Q: What does DFT-PBEsol give for the neutral oxygen vacancy (site 1 of 3) in RhPO5 [C2/c] (28-atom supercell, elemental reference states) (remark: doubtful)?
A: The formation energy E_f is 1.16 eV.

Q: What does DFT (LDA) give for the neutral sulfur vacancy in V2CS [R-3m] (28-atom supercell, elemental reference states) (remark: doubtful: it includes the strain energy of another functional's geometry)?
A: The formation energy E_f is 3.03 eV.

Q: What does DFT (r2SCAN) give for a neutral H interstitial in hcp Mg [P63/mmc] (36-atom cell, from the pure elements)?
A: The formation energy E_f is 0.10 eV.

Q: What does DFT (r2SCAN) give for a neutral barium antisite on the strontium site in BaSr2S3 (barium strontium sulfide) [P-3m1] (24-atom supercell, elemental reference states)?
A: The formation energy E_f is 0.19 eV.

Q: What does optB88-vdW give for a neutral carbon interstitial defect in Mg2Rh2Si (magnesium rhodium silicide) [P4/mbm] (40-atom supercell, elemental reference states) (remark: doubtful: it includes the strain energy of another functional's geometry)?
A: The formation energy E_f is 1.48 eV.

Q: What does MACE-MPA-0 (machine-learned potential) give for the neutral oxygen self-interstitial in NaLuPd6O8 (sodium lutetium palladium oxide) [Pm-3] (32-atom supercell, elemental reference states)?
A: The formation energy E_f is 2.03 eV.

Q: What does hybrid DFT (HSE06) give for the neutral selenium vacancy (site 1 of 5) in a sheet of Sn2V2S3Se5 (36-atom supercell, elemental reference states) (remark: doubtful: it includes the strain energy of another functional's geometry)?
A: The formation energy E_f is -3.49 eV.

Task: estimate the DFT-PBEsol result for a neutral hafnium antisite on the ruthenium site (next to 6 Hf, 6 Ru and 2 Ta) in Hf-Ta-Ru compound Hf5TaRu6 [Immm] (24-atom supercell, elemental reference states).
Answer: formation energy E_f 2.18 eV